compound  space group  theory  isochoric specific heat at 298 K [J/(g K)]
monoclinic SrMn₃(P₂O₇)₂  P2₁/c  r²SCAN+U  0.612
orthorhombic CsFe₂S₃  Cmcm  r²SCAN+rVV10  0.398
chenite Pb₄Cu(SO₄)₂(OH)₆  -  r2SCAN  0.367
trigonal AgCoInF₆  P3̄1c  r²SCAN+U  0.495